{"compound": "BaIrSi3", "space_group": "I4mm", "method": "r²SCAN", "computed energy gap [eV]": 0.0}